MnP-type PdGe by phonons alone in r2SCAN, at 300 K -> conduction-electron mean free path at 300 K calculated with r2SCAN plus any correction for spin-orbit interaction 10.5 nm, intrinsic (phonon-limited) resistivity ρe-ph at T = 300 K (r²SCAN plus SOC correction, if any) 15.00 uOhm cm
Gd2HgO4 [C2/m] by Boltzmann equation in r2SCAN -> relative coherence contribution to the lattice thermal conductivity at 300 K (BTE, r2SCAN) 5.32 %, average relative linewidth ⟨Γ/ω⟩ at 300 K from the r2SCAN phonon Boltzmann equation 2.21 %
Hf2SiAs3 [P-4m2] by Ziman's formula (on r2SCAN's electron-phonon coupling, with PBEsol's spin-orbit correction) -> r2SCAN phonon-limited temperature coefficient of resistivity α at 300 K with any correction for spin-orbit coupling 0.367 % per K
HfNF [P2_1/c] by DFT (r2SCAN) -> Debye velocity vD 2.74 km/s, highest acoustic velocity v_max over all propagation directions 6.28 km/s, slowest speed of sound in any crystal direction 1.34 km/s, polycrystalline acoustic impedance 47.5 MRayl, Cahill–Watson–Pohl κL,min at T = 300 K 0.94 W m-1 K-1
Cu2InAlS4 [I-4] by AMSET without the carriers' screening of phonons (r2SCAN's bands fitted to HSE06's, with spin-orbit coupling) -> μe (AMSET, 600 K) 107 cm2/V·s, maximum n-type power factor at 600 K (AMSET) 5.4 μW/(cm K²), Seebeck coefficient calculated with AMSET at 600 K and an electron concentration of 10¹⁹ cm⁻³ -204 μV/K, peak n-type ZT at 600 K with an assumed lattice thermal conductivity 0.27, AMSET-calculated n-type mobility at 600 K along the axis with the second-highest mobility 110 cm2/V·s, intrinsic electron–polar-phonon scattering rate at 600 K 61.7 per ps
HfCd(001) slab [P4/nmm] by DFT (r2SCAN) -> WF 3.55 eV
cubic antiperovskite Ca3BiN by r2SCAN's bands fitted to HSE06's (with spin-orbit coupling) -> electronic band gap used (HSE06 hybrid functional, spin-orbit effects included) 0.63 eV
InAsO3 [R3m] by r2SCAN+rVV10 -> heat of formation -1.55 eV per atom
ilmenite-type TlSbO3 [R-3] by HSE06+D3 -> heat of formation -1.27 eV per atom
BiTaO4 [Pnna] by DFT (r2SCAN) -> LTC in the direction of easiest heat flow at 300 K from the phonon Boltzmann equation at the r2SCAN level 4.20 W m-1 K-1
ScFe2 [Fd-3m] by DFT (r2SCAN) -> ratio of the two largest principal plasma energies (smaller/larger) 1, solar-weighted absorptance of a planar surface 42 %, visible light transmittance of a film 10 nm thick 22 %, localized surface plasmon resonance quality factor −ε1/ε2 at 633 nm 0.13, reflectance at 633 nm 61 %, polarization-dependent reflectance difference (633 nm) 0 points
CoAl3O6 [R3] by DFT (r2SCAN) -> bulk modulus K 259 GPa